Computed values

Calculations on In₇Pb₅ [Pmm2, No. 25] (under biaxial strain of +0.75% in the (001) plane) with r²SCAN+SOC yield a calculated band gap of 0.00 eV.
With mBJ, we obtain for AlPb₂NbO₆ [Amm2, No. 38] a calculated band gap of 1.92 eV.
With HSE06+D3(BJ), we obtain for C₂H₃AuClN [P2₁/m, No. 11] (P = 1 GPa) a calculated band gap of 4.29 eV.
Calculations on Cs₂AuCuTe₂ [C2/m, No. 12] with optB86b-vdW yield a calculated band gap of 1.60 eV.
Calculations on Zn₄O₃Se [I4̄2m, No. 121] (lattice fixed to that of Zn₄O₃S) with CAM-B3LYP yield a calculated band gap of 4.79 eV.
With HSE06, we obtain for Pb₃SnSe₃Te [Amm2, No. 38] (-3% (001) biaxial strain, out-of-plane dimension fixed) a calculated band gap of 0.00 eV.
Calculations on Cr3Mo3Sn2 [R-3] with PBEsol yield a calculated band gap of 0.00 eV.
Calculations on Pb4N2Se [Cmcm] with HSE06 yield a calculated band gap of 0.00 eV.